[r²SCAN] hafnium aluminum carbide Hf₅Al₃C (#193), (10-10) facet: work function = 4.71 eV
[r²SCAN] ordered Mg₀.₇₅Cd₀.₂₅Rh (#166), (10-17) facet: work function = 3.82 eV
[r²SCAN] hexagonal Mn₃Ge, (20-21) facet: work function = 4.20 eV
[r²SCAN] L21 Cu₂TiIn, (210) facet: work function = 4.24 eV
[r²SCAN] Ti2ZnAl (P4/mmm), (203) surface: work function = 4.23 eV
[r²SCAN] TiW₃ intermetallic (#225), (221) facet: work function = 4.18 eV
[r²SCAN] CaZnBi₂ intermetallic (#139), (105) facet: work function = 3.68 eV
[r²SCAN] BaMg₅Ga₃ intermetallic (#63), (021) facet: work function = 3.18 eV
[r²SCAN+rVV10] strontium hafnium antimonide SrHfSb₂ (#166), (10-14) facet: work function = 3.92 eV
[r²SCAN] titanium zinc nitride Ti₂ZnN (#194), (10-10) facet: work function = 3.52 eV
[r²SCAN] CeRh2Si (Cmcm), (131) surface: work function = 3.83 eV
[r²SCAN] VFe₄Co intermetallic (#123), (116) facet: work function = 4.08 eV
[r²SCAN] ScHf5N5 (C2/m), (010) surface: work function = 2.66 eV
[r²SCAN] gold silicide AuSi (#63), (041) facet: work function = 4.84 eV
[r²SCAN] PaSc3Os4 (P4/mmm), (312) surface: work function = 3.45 eV
[r²SCAN+rVV10] yttrium germanide Y₂Ge (#62), (001) facet: work function = 3.31 eV
[r²SCAN] IrGa₄Al intermetallic (#140), (100) facet: work function = 4.49 eV
[r²SCAN] erbium manganese silicide ErMn₂Si₂ (#139), (103) facet: work function = 3.86 eV
[r²SCAN+rVV10] lanthanum bismuth telluride La₄BiTe₇ (#111), (201) facet: work function = 4.03 eV
[r²SCAN] Fe₇Co intermetallic (#166), (01-18) facet: work function = 4.89 eV
[r²SCAN] Mn3Ir5 (Cmmm), (221) surface: work function = 5.02 eV
[r²SCAN] ZrMn4Si2 (P42/mnm), (100) surface: work function = 3.93 eV
[r²SCAN] barium rhodium oxide Ba₃RhO₅ (#71), (012) facet: work function = 2.90 eV
[r²SCAN] Fe5Al2B (I4/mcm), (112) surface: work function = 4.41 eV
[r²SCAN] NaHg₂In₂ intermetallic (#139), (103) facet: work function = 3.72 eV
[r²SCAN] Zr₃GeSi (#65), (120) facet: work function = 3.82 eV
[r²SCAN] Ta5V (Cmmm), (131) surface: work function = 4.73 eV
[r²SCAN] YZnSn intermetallic (#194), (10-14) facet: work function = 4.16 eV
[r²SCAN] ZrNiAl-type LaPdSn, (10-10) facet: work function = 2.71 eV
[r²SCAN] lanthanum palladium hydride La₂Pd₆H (#225), (331) facet: work function = 3.31 eV
[r²SCAN] omega-RhCu₂Al₇, (110) facet: work function = 4.12 eV
[r²SCAN] SrAu₄Zn₆ intermetallic (#187), (11-22) facet: work function = 3.69 eV